Computed values

Q: What does EAM (force field) give for MoPt2Ag [P4/mmm]?
A: The atomic volume is 16 Å³/atom.